DFT results

Compound & Case & Theory & Remark & Energy to detach one atom as an isolated adatom [eV] \\
\hline
a 4-atom Mo cluster on α-cristobalite SiO2(101) with 4.9 F per nm² & lowest form found, unreacted with the surface & DFT (PBEsol) & the same calculation in r2SCAN+rVV10 missed its lab check; rests on an intact structure that is metastable against reacting with the surface; the program warned about an electronic state & 5.34 \\